First-principles data

r²SCAN+rVV10 predicts that the (01-18) face of Sb2TeSe2 (R3m, No. 160) has a surface energy σ of 0.33 J/m².
RPBE predicts that Bi3S4 (R-3m) (remark: on (0001)) has a double-layer capacitance (RPBE) of 12.4 μF/cm² and a PZC (RPBE) of -0.26 V.
r²SCAN+U gives Y7Cu16IrO32 (C2, No. 5) a magnetic moment per atom of 0.11 μB per atom.
r²SCAN gives V2Mn3Ga (Cmmm, No. 65) a cell volume per atom of 13.7 Å3/atom.
r²SCAN gives Zr2ReIn (P4/mmm, No. 123) a formation energy from the elements of -0.39 eV atom⁻¹.
r²SCAN gives NaCaYCdF8 (I-4m2) a formation energy from the elements of -3.68 eV atom⁻¹.
r²SCAN+rVV10 gives Hg3BeTe4 (I-42m, No. 121) a cell volume per atom of 31.1 Å3/atom.
r²SCAN gives the (10-11) face of Zn18NiW17N36 (P3m1, No. 156) (without spin polarization) (remark: may be polar) a surface energy σ of 2.05 J/m².
r²SCAN gives Mo8Cr (I4/mmm, No. 139) an incompressibility of 245 GPa.
r²SCAN+rVV10 predicts that Pd3Se4 (R-3m) has a cell volume per atom of 19.5 Å3/atom.
r²SCAN with independent particles and HSE06's gap, at long wavelengths gives Tl3LaO6 (P21/m, No. 11) (gap: HSE06, wavelength: 589, thickness: 500) a long-wavelength refractive index (IPA) of 2.46 and a long-wavelength birefringence in the independent-particle approximation of 0.094.
r²SCAN predicts that Ra3Lu4O9 (R-3, No. 148) has an ε∞ (r2SCAN) of 4.13.
r²SCAN gives ZrFe3 (P63/mmc, No. 194) a calculated band gap of 0.00 eV.
r²SCAN+rVV10 predicts that Ba2Nb2TeO10 (Pbca) has a calculated band gap of 3.89 eV.
r²SCAN+rVV10 gives CsCd2Cl5 (Cmcm) a calculated band gap of 3.48 eV.
r²SCAN predicts that Nb16F (P4/mmm, No. 123) (without spin polarization) has a ρ of 8.34 g/cm³, a cohesive energy of 6.23 eV atom⁻¹ and a density of states at the Fermi level of 1.057 per eV per atom.
r²SCAN+U predicts that the (001) face of Y16Mo15O48Se (P-1, No. 2) has a surface energy σ of 1.50 J/m².
DD-RSH-CAM with spin-orbit coupling predicts that InSbS4 (P2/m) has a calculated band gap of 1.39 eV.
the study of adsorption in HSE06+D4 (starting from r²SCAN's structures) gives the (001) face of VW (Cmmm, No. 65) a CO adsorption energy (HSE06+D4) of -3.92 eV.
r²SCANh predicts that As2Te2S (P21/c, No. 14) has a calculated direct band gap of 2.03 eV, a ρ of 4.75 g/cm³ and a formation energy with respect to competing phases of 12 meV per atom.
r²SCAN gives CaMn4O8 (P-1) an incompressibility of 96 GPa.
r²SCAN predicts that the (110) surface of BaPbSi2O6 (Cmcm) has a surface energy σ of 0.86 J/m².
r²SCAN gives InB3O6 (Ibam, No. 72) a formation energy from the elements of -2.32 eV atom⁻¹.
r²SCAN predicts that GaIr2O6 (P-421m, No. 113) has a magnetic moment per atom of 0.00 μB per atom.